Calculations on a surface Zn atom (bonded to 4 O, and to Ti of the adsorbate; 1.4 Å below the adsorbate-free surface's top heavy atom) beside the adsorbed product of the step Ti(OiPr)4 → Ti(OiPr)3* + OiPr* on bare wurtzite ZnO(10$\bar{1}$0) surface (coverage 0.75 per nm²) with HSE06 ΔSCF on r²SCAN+rVV10 geometries (remark: its lab check passed, but had no case like this; its calibration, in a metal, may not carry over; the product may have lower forms) yield a Zn 2p3/2 core ionization energy (relative to the vacuum level of the surface with no adsorbate, calibrated using one experimental peak) of 1026.89 eV.